HSE06 on r2SCAN geometries predicts that an In atom (with a share of the trapped electrons; neighbours O at 2.08, 2.18 and 2.18 Å; nearest metal In at 2.87 Å; 2.18 Å from the defect) at an O vacancy (charge 0; the missing O was bonded to 3 In and 1 Ga; nearest metals In at 2.2 Å, Ga at 2.2 Å, In at 2.4 Å, In at 2.8 Å and In at 3.0 Å) in amorphous InGaZnO4 of low density (5.53 g/cm³) (remark: such values missed their lab check, which had only other elements; a learned potential made the glass) has a C_Q (e²qQ/h) of ¹¹⁵In of -341 MHz and an EFG asymmetry parameter η of 0.28.

HSE06 on r2SCAN geometries predicts that an In atom (bonded to 6 O; 3.41 Å from the defect) at interstitial H (charge +1; as a hydroxyl; nearest metals In at 2.6 Å, In at 2.6 Å, In at 2.7 Å, In at 3.1 Å and In at 3.3 Å) in amorphous In2O3 (remark: such values missed their lab check, which had only other elements; a learned potential made the glass) has a C_Q (e²qQ/h) of ¹¹⁵In of 203 MHz.